Relaxed structures from a DFT study of CH3CNC(CH2)CH2 adsorbed on Al/Cu-terminated θ-CuAl2(101)

They can include metastable forms and reference structures, such as a clean host or a free molecule. Learned potentials proposed many of the starting structures, and made any amorphous part.

A slab (Al48C5Cu24H7N), relaxed in rev-vdW-DF2 with the first 30 atoms held:
85
Lattice="12.0884 0 0 -3.0221 11.6434 0 0 0 22.5" pbc="T T F"
Al 3.979 2.763 6
Al 10.023 2.763 6
Al 0.957 6.644 6
Al 7.001 6.644 6
Al -2.065 10.525 6
Al 3.979 10.525 6
Cu 0 1.254 6.348
Cu 6.044 1.254 6.348
Cu 3.022 5.135 6.348
Cu 9.066 5.135 6.348
Cu 0 9.016 6.348
Cu 6.044 9.016 6.348
Al 0.957 3.626 6.696
Al 7.001 3.626 6.696
Al 3.979 7.507 6.696
Al 10.023 7.507 6.696
Al 0.957 11.388 6.696
Al 7.001 11.388 6.696
Al 2.065 1.235 7.896
Al 8.11 1.235 7.896
Al -0.957 5.116 7.896
Al 5.088 5.116 7.896
Al 2.065 8.997 7.896
Al 8.11 8.997 7.896
Cu 3.022 3.607 8.244
Cu 9.066 3.607 8.244
Cu 0 7.488 8.244
Cu 6.044 7.488 8.244
Cu 3.022 11.369 8.244
Cu 9.066 11.369 8.244
Al 5.057 2.077 8.58
Al 11.106 2.072 8.573
Al 2.023 5.955 8.589
Al 8.12 5.973 8.614
Al -0.979 9.849 8.582
Al 5.052 9.829 8.612
Al 0.98 3.536 9.705
Al 7.001 3.554 9.75
Al 0.968 11.34 9.735
Al 6.991 11.357 9.705
Al 3.969 7.434 9.753
Al 10.066 7.492 9.774
Cu 2.998 2.023 10.138
Cu 9.032 2.027 10.134
Cu 6.008 5.908 10.125
Cu 9.036 9.816 10.146
Cu -0.024 5.912 10.169
Cu 2.965 9.788 10.15
Al 0.958 0.452 10.527
Al 6.983 0.495 10.494
Al 10.05 4.294 10.492
Al 3.972 4.356 10.496
Al 6.92 8.293 10.478
Al 0.847 8.273 10.577
Al 8.01 5.781 11.61
Al 2.016 5.861 11.62
Al 11.056 1.918 11.67
Al 5.028 1.986 11.652
Al 5.005 9.793 11.69
Al -1.074 9.808 11.762
Cu 0.047 4.193 11.938
Cu 8.898 8.061 11.927
Cu 3.057 0.422 12.025
Cu 9.019 0.439 12.026
Cu 6.02 4.29 12.028
Cu 3.019 8.175 12.022
Al -1.391 6.288 12.246
Al 7.769 10.472 12.245
Al 1.667 2.455 12.344
Al 7.678 2.522 12.34
Al 4.657 6.378 12.33
Al 1.646 10.274 12.333
N -2.009 9.152 13.407
C 8.776 9.42 13.659
C -1.255 6.898 14.189
C -1.167 8.377 14.313
H 9.882 6.515 14.602
H -0.432 6.412 14.732
H 7.076 8.967 14.893
C 8.169 9.045 14.978
C -0.294 9.055 15.077
H -0.258 10.145 15.064
H 8.569 8.11 15.398
H 0.393 8.525 15.736
H 8.384 9.848 15.706

A slab (Al48C5Cu24H7N), relaxed in rev-vdW-DF2 with the first 30 atoms held:
85
Lattice="12.0884 0 0 -3.0221 11.6434 0 0 0 22.5" pbc="T T F"
Al 3.979 2.763 6
Al 10.023 2.763 6
Al 0.957 6.644 6
Al 7.001 6.644 6
Al -2.065 10.525 6
Al 3.979 10.525 6
Cu 0 1.254 6.348
Cu 6.044 1.254 6.348
Cu 3.022 5.135 6.348
Cu 9.066 5.135 6.348
Cu 0 9.016 6.348
Cu 6.044 9.016 6.348
Al 0.957 3.626 6.696
Al 7.001 3.626 6.696
Al 3.979 7.507 6.696
Al 10.023 7.507 6.696
Al 0.957 11.388 6.696
Al 7.001 11.388 6.696
Al 2.065 1.235 7.896
Al 8.11 1.235 7.896
Al -0.957 5.116 7.896
Al 5.088 5.116 7.896
Al 2.065 8.997 7.896
Al 8.11 8.997 7.896
Cu 3.022 3.607 8.244
Cu 9.066 3.607 8.244
Cu 0 7.488 8.244
Cu 6.044 7.488 8.244
Cu 3.022 11.369 8.244
Cu 9.066 11.369 8.244
Al 5.052 2.081 8.572
Al 11.143 2.09 8.592
Al 2.049 5.959 8.572
Al 8.073 5.962 8.563
Al -0.986 9.836 8.578
Al 5.067 9.83 8.626
Al 6.99 3.584 9.725
Al 3.987 7.424 9.741
Al 10.03 7.419 9.693
Al 0.97 11.318 9.721
Al 7.017 11.331 9.731
Al 0.986 3.592 9.766
Cu 9.033 2.053 10.102
Cu 6.031 5.93 10.127
Cu 2.975 2.072 10.179
Cu -0.007 5.905 10.15
Cu 3 9.794 10.169
Cu 9.104 9.806 10.229
Al 1.04 0.441 10.451
Al 6.988 0.499 10.501
Al 3.97 4.41 10.495
Al 10.06 4.375 10.478
Al 0.908 8.216 10.543
Al 6.97 8.289 10.52
Al 5.136 2.13 11.54
Al 11.026 1.981 11.573
Al 8.053 5.801 11.634
Al 2.024 5.854 11.671
Al 5.061 9.798 11.732
Cu 8.997 8.037 11.935
Al -1.098 9.478 11.943
Cu 9.037 0.45 11.977
Cu 3.324 0.573 11.958
Cu 0.059 4.243 12.032
Cu 6.081 4.341 12.034
Cu 3.111 8.134 12.001
Al 7.765 2.578 12.321
Al -1.333 6.37 12.331
Al 4.717 6.384 12.349
Al 1.667 10.091 12.267
Al 7.905 10.581 12.305
Al 1.418 2.216 12.542
N -0.909 10.595 13.545
C 0.462 11.019 13.567
C -1.928 11.318 14.07
C 8.851 10.666 14.155
C 1.218 1.098 14.353
H 8.925 9.617 14.471
H 8.151 11.209 14.802
H 2.179 11.455 14.801
H 2.134 1.397 14.872
H 0.344 1.508 14.873
C 1.082 11.429 14.89
H 3.802 0.776 15.269
H 0.826 10.69 15.67

A slab (Al48C5Cu24H7N), relaxed in rev-vdW-DF2 with the first 30 atoms held:
85
Lattice="12.0884 0 0 -3.0221 11.6434 0 0 0 22.5" pbc="T T F"
Al 3.979 2.763 6
Al 10.023 2.763 6
Al 0.957 6.644 6
Al 7.001 6.644 6
Al -2.065 10.525 6
Al 3.979 10.525 6
Cu 0 1.254 6.348
Cu 6.044 1.254 6.348
Cu 3.022 5.135 6.348
Cu 9.066 5.135 6.348
Cu 0 9.016 6.348
Cu 6.044 9.016 6.348
Al 0.957 3.626 6.696
Al 7.001 3.626 6.696
Al 3.979 7.507 6.696
Al 10.023 7.507 6.696
Al 0.957 11.388 6.696
Al 7.001 11.388 6.696
Al 2.065 1.235 7.896
Al 8.11 1.235 7.896
Al -0.957 5.116 7.896
Al 5.088 5.116 7.896
Al 2.065 8.997 7.896
Al 8.11 8.997 7.896
Cu 3.022 3.607 8.244
Cu 9.066 3.607 8.244
Cu 0 7.488 8.244
Cu 6.044 7.488 8.244
Cu 3.022 11.369 8.244
Cu 9.066 11.369 8.244
Al 5.08 2.086 8.597
Al 11.111 2.079 8.582
Al 2.051 5.967 8.615
Al 8.071 5.958 8.588
Al -0.993 9.832 8.582
Al 5.068 9.834 8.581
Al 7.041 3.588 9.732
Al 10.028 7.448 9.727
Al 3.992 7.485 9.741
Al 0.94 11.328 9.736
Al 7.016 11.305 9.733
Al 0.951 3.559 9.753
Cu 2.979 2.033 10.13
Cu 9.074 2.019 10.119
Cu -0.037 5.911 10.136
Cu 2.98 9.815 10.115
Cu 9.034 9.78 10.139
Cu 6.008 5.913 10.219
Al 7.029 0.434 10.502
Al 0.928 0.483 10.504
Al 3.905 4.399 10.509
Al 9.963 4.388 10.54
Al 0.91 8.291 10.475
Al 7.001 8.188 10.557
Al 4.995 1.878 11.595
Al 11.065 1.98 11.669
Al 1.972 5.934 11.674
Al 5.009 9.698 11.654
Al -1.035 9.762 11.669
Al 8.079 5.87 11.764
Cu 5.911 4.139 11.941
Cu 9.102 0.345 11.992
Cu 2.983 0.413 12.027
Cu 0.002 4.297 12.019
Cu 2.934 8.243 11.984
Cu 9.096 8.172 12.029
Al 7.833 2.446 12.199
Al 1.629 2.498 12.331
Al -1.302 6.442 12.303
Al 4.638 6.564 12.309
Al 7.709 10.24 12.331
Al 1.64 10.323 12.333
N 7.322 5.071 13.414
C 7.219 3.73 13.617
C 5.232 6.131 14.211
C 6.707 6.029 14.316
H 4.723 5.179 14.442
H 6.481 2.144 14.879
H 4.831 6.903 14.885
C 6.76 3.204 14.95
C 7.509 6.843 15.024
H 8.594 6.756 14.972
H 5.923 3.766 15.391
H 7.608 3.279 15.655
H 7.086 7.608 15.674

A slab (Al48C5Cu24H7N), relaxed in rev-vdW-DF2 with the first 30 atoms held:
85
Lattice="12.0884 0 0 -3.0221 11.6434 0 0 0 22.5" pbc="T T F"
Al 3.979 2.763 6
Al 10.023 2.763 6
Al 0.957 6.644 6
Al 7.001 6.644 6
Al -2.065 10.525 6
Al 3.979 10.525 6
Cu 0 1.254 6.348
Cu 6.044 1.254 6.348
Cu 3.022 5.135 6.348
Cu 9.066 5.135 6.348
Cu 0 9.016 6.348
Cu 6.044 9.016 6.348
Al 0.957 3.626 6.696
Al 7.001 3.626 6.696
Al 3.979 7.507 6.696
Al 10.023 7.507 6.696
Al 0.957 11.388 6.696
Al 7.001 11.388 6.696
Al 2.065 1.235 7.896
Al 8.11 1.235 7.896
Al -0.957 5.116 7.896
Al 5.088 5.116 7.896
Al 2.065 8.997 7.896
Al 8.11 8.997 7.896
Cu 3.022 3.607 8.244
Cu 9.066 3.607 8.244
Cu 0 7.488 8.244
Cu 6.044 7.488 8.244
Cu 3.022 11.369 8.244
Cu 9.066 11.369 8.244
Al 5.076 2.104 8.579
Al 11.106 2.085 8.567
Al 2.004 5.937 8.575
Al 8.115 5.971 8.623
Al 5.035 9.833 8.586
Al -0.959 9.852 8.593
Al 0.968 3.552 9.723
Al 3.984 7.4 9.672
Al 6.987 11.341 9.715
Al 0.972 11.363 9.743
Al 7.003 3.572 9.754
Al 10.071 7.474 9.8
Cu 3.014 2.05 10.128
Cu 9.035 2.038 10.133
Cu 6.015 5.907 10.138
Cu 0.02 5.921 10.235
Cu 2.973 9.829 10.182
Cu 9.045 9.805 10.151
Al 1.001 0.468 10.502
Al 6.968 0.523 10.504
Al 10.002 4.345 10.483
Al 0.959 8.218 10.469
Al 6.999 8.242 10.506
Al 3.854 4.43 10.594
Al 11.078 1.909 11.621
Al 5.042 9.802 11.604
Al 5.027 2.019 11.653
Al 8.03 5.867 11.707
Al -1.074 9.792 11.726
Cu 3.162 8.148 11.882
Cu 3.096 0.411 12.007
Cu 9.035 0.45 12.021
Cu -0.046 4.175 11.952
Cu 6.043 4.299 12.028
Al 1.924 5.876 12.083
Cu 9.013 8.189 12.088
Al 1.689 2.487 12.321
Al 7.693 2.535 12.338
Al -1.399 6.313 12.316
Al 4.758 6.406 12.33
Al 7.642 10.321 12.272
Al 1.51 10.069 12.417
C -1.509 8.667 13.378
N -0.631 7.532 13.554
C 0.638 7.612 13.987
C 1.384 6.37 14.086
C 1.298 8.91 14.188
H 0.784 5.53 14.452
H -2.527 10.207 14.527
H 2.321 6.463 14.646
H 2.257 8.806 14.708
C -2 9.254 14.687
H 0.668 9.636 14.721
H 9.385 8.566 15.19
H -1.175 9.434 15.398

A slab (Al48C5Cu24H7N), relaxed in rev-vdW-DF2 with the first 30 atoms held:
85
Lattice="12.0884 0 0 -3.0221 11.6434 0 0 0 22.5" pbc="T T F"
Al 3.979 2.763 6
Al 10.023 2.763 6
Al 0.957 6.644 6
Al 7.001 6.644 6
Al -2.065 10.525 6
Al 3.979 10.525 6
Cu 0 1.254 6.348
Cu 6.044 1.254 6.348
Cu 3.022 5.135 6.348
Cu 9.066 5.135 6.348
Cu 0 9.016 6.348
Cu 6.044 9.016 6.348
Al 0.957 3.626 6.696
Al 7.001 3.626 6.696
Al 3.979 7.507 6.696
Al 10.023 7.507 6.696
Al 0.957 11.388 6.696
Al 7.001 11.388 6.696
Al 2.065 1.235 7.896
Al 8.11 1.235 7.896
Al -0.957 5.116 7.896
Al 5.088 5.116 7.896
Al 2.065 8.997 7.896
Al 8.11 8.997 7.896
Cu 3.022 3.607 8.244
Cu 9.066 3.607 8.244
Cu 0 7.488 8.244
Cu 6.044 7.488 8.244
Cu 3.022 11.369 8.244
Cu 9.066 11.369 8.244
Al 5.059 2.075 8.594
Al 11.098 2.072 8.592
Al 2.057 5.965 8.59
Al 8.098 5.97 8.588
Al 5.1 9.836 8.603
Al -0.957 9.874 8.576
Al 10.033 7.492 9.71
Al 0.928 3.573 9.753
Al 7.01 3.567 9.755
Al 4.015 7.429 9.763
Al 0.981 11.331 9.807
Al 7.009 11.332 9.787
Cu -0.012 5.923 10.134
Cu 6.069 5.939 10.135
Cu 3.044 9.765 10.107
Cu 3.004 2.042 10.204
Cu 9.049 2.071 10.163
Cu 9.06 9.854 10.159
Al 7.028 0.455 10.508
Al 0.96 0.613 10.468
Al 4.052 4.412 10.464
Al 9.982 4.455 10.469
Al 1.048 8.196 10.478
Al 7.005 8.333 10.534
Al -0.914 9.721 11.528
Al 5.092 2.034 11.612
Al 10.994 2.032 11.718
Al 2.038 5.88 11.722
Al 8.072 5.964 11.693
Al 5.075 9.749 11.723
Cu 9.078 0.369 12.018
Cu 6.125 4.331 12.034
Cu -0.034 4.426 12.036
Cu 3.096 8.135 12.041
Cu 9.093 8.29 12.002
Cu 3.17 0.359 12.115
Al 7.725 2.491 12.349
Al 2.147 3.144 12.271
Al -1.331 6.551 12.284
Al 1.823 10.229 12.307
Al 4.814 6.452 12.363
Al 8.376 10.972 12.4
C -0.235 2.885 13.337
N 1.064 2.269 13.546
C 1.255 1.001 13.977
C 2.616 0.558 14.108
C 0.146 0.062 14.178
H 10.145 3.737 14.365
H 3.313 1.315 14.483
H 11.341 0.528 14.61
C 11.116 3.279 14.603
H -0.282 11.241 14.613
H -2.572 10.843 14.786
H -0.386 4.009 15.189
H 10.925 2.414 15.266
